First-principles data

r²SCAN gives a random solid solution of (Ti$_x$Zr$_{1-x}$)$_2$InN (x = 0.25) in P6$_3$/mmc, No. 194 a mixing energy of 25.0 meV/atom, an interaction parameter of 0.267 eV per shared site, a density of 7.19 g/cm³ and a volume above Vegard's law of 0.5 %.
r2SCAN+rVV10 gives a random alloy of ZnTe0.244S0.756 in F-43m a mixing energy of 40.3 meV/atom, an interaction parameter of 0.436 eV per shared site, a density of 4.72 g/cm³ and a volume above Vegard's law of -0.2 %.
r²SCAN gives a random solid solution of Sc$_x$Sr$_{1-x}$Ge (x = 0.733) in Cmcm, No. 63 a mixing energy of 127.3 meV/atom, an interaction parameter of 1.302 eV per shared site, a density of 5.00 g/cm³ and a volume above Vegard's law of 0.1 %.
r²SCAN predicts that a random alloy of Ca2Ge0.75Si0.25O4 in Pnma has a mixing energy of 1.2 meV/atom, an interaction parameter of 0.045 eV per shared site, a density of 3.42 g/cm³ and a volume above Vegard's law of 0.0 %.
r2SCAN+U gives a random alloy of V0.5Ti0.5O2 in Pnma a mixing energy of 1.2 meV/atom, an interaction parameter of 0.014 eV per shared site, a net spin moment of 0.17 μB/atom, a density of 4.07 g/cm³ and a volume above Vegard's law of 0.3 %.
r²SCAN predicts that a random alloy of Si0.969C0.031 in Fd-3m has a mixing energy of 38.2 meV/atom, an interaction parameter of 1.282 eV per shared site, a density of 2.36 g/cm³ and a volume above Vegard's law of -0.7 %.
r²SCAN predicts that a random solid solution of CuAl$_x$In$_{1-x}$S$_2$ (x = 0.375) in I-42d, No. 122 has a mixing energy of 8.9 meV/atom, an interaction parameter of 0.152 eV per shared site, a density of 4.33 g/cm³ and a volume above Vegard's law of 0.0 %.
r²SCAN gives a random alloy of Ag0.2Cu1.8ZnSnS4 in I-42m a mixing energy of 2.8 meV/atom, an interaction parameter of 0.124 eV per shared site, a density of 4.63 g/cm³ and a volume above Vegard's law of -0.1 %.
r2SCAN+rVV10 predicts that a random solid solution of AgInTeSe in I-42d, No. 122 has a mixing energy of 8.5 meV/atom, an interaction parameter of 0.068 eV per shared site, a density of 5.87 g/cm³ and a volume above Vegard's law of -0.2 %.
r²SCAN predicts that a random solid solution of Cu$_2$ZnSn$_{0.875}$Ge$_{0.125}$S$_4$ in I-4, No. 82 has a mixing energy of 1.2 meV/atom, an interaction parameter of 0.090 eV per shared site, a density of 4.58 g/cm³ and a volume above Vegard's law of 0.0 %.
r2SCAN+U predicts that a random solid solution of (Fe$_x$Ga$_{1-x}$)$_2$O$_3$ (x = 0.875) in R-3c, No. 167 has a mixing energy of 7.8 meV/atom, an interaction parameter of 0.177 eV per shared site, a density of 5.37 g/cm³ and a volume above Vegard's law of 0.2 %.
r²SCAN gives a random solid solution of Mg$_x$Ni$_{1-x}$S (x = 0.625) in Fm-3m, No. 225 a mixing energy of 48.3 meV/atom, an interaction parameter of 0.412 eV per shared site, a density of 3.52 g/cm³ and a volume above Vegard's law of 0.9 %.